Calculated properties

formula & case & method & remark & result \\
\hline
interstitial O in amorphous In-Zn oxide (In:Zn = 1:2) & at a site where it rests at charge 0 as a peroxide ion, with O bonded to In at 2.18 Å, In at 2.23 Å, In at 2.32 Å, and O bonded to Zn at 2.02 Å, Zn at 2.05 Å, Zn at 2.27 Å & HSE06 (relaxed in HSE06) & a learned potential made the glass; not checked against measurements, and a related check on crystals missed; one site in one model; includes a lasting rearrangement of the glass; a lower form of another sort isn't counted & effective correlation energy U -0.90 eV \\
α-cristobalite SiO2(101) with 4.9 single silanols per nm² & reaction O-MoCl4* + HCOOH → O-MoCl3(O2CH)* + HCl (co-reactant's ligand exchange; following O-H* + MoCl5 → O-MoCl4* + HCl; the grafted Mo is bonded to one O of the surface), 1.63 nm² cell & rev-vdW-DF2//r²SCAN+rVV10 & not checked against measurements & adsorption energy before reaction (negative if bound) -0.78 eV; reaction energy (from the separated reactants to the separated products) -0.10 eV; reaction energy (from the separated reactants to the adsorbed products, before desorption) -0.14 eV \\